DFT results

[r2SCAN+rVV10] CuAlN2 (I-42d): net magnetization = 0.0 μB/atom
[r2SCAN+rVV10] NiSe4 (P2/m) (remark: the magnetic order is undecided): maximum local magnetic moment = 0.80 μB, saturation magnetisation μ_0M_s = 0.00 T, absolute value of the spin polarization at EF = 0.00 %, energetic preference for ferromagnetism over the lowest-lying alternative ordering = -2 meV per magnetic atom
[r2SCAN+rVV10] SnTeO4 (I4/mcm): formation energy = -1.2 eV per atom
[r2SCAN+rVV10] LaZnSiSb (P-3m1): average volume per atom = 24 Å³/atom
[HSE] BaTe (Immm): calculated min. direct gap = 1.91 eV
[G0W0@r2SCAN] CuCr4VS8 (F-43m), start: r²SCAN: QP gap Eg from r2SCAN-based G0W0 = 0.89 eV, minimum direct quasiparticle gap within a single spin channel (G_0W_0, r²SCAN starting point) = 1.07 eV, energy separation between spin-up and spin-down conduction band edges from one-shot GW on r2SCAN = 0.48 eV, spin splitting ΔE_VBM (G₀W₀/r²SCAN) = 0.44 eV
[r²SCAN] DyMn3Co2 (Cmmm): average volume per atom = 15 Å³/atom
[r2SCAN+rVV10] CPN3 (R-3m): formation energy = -0.2 eV per atom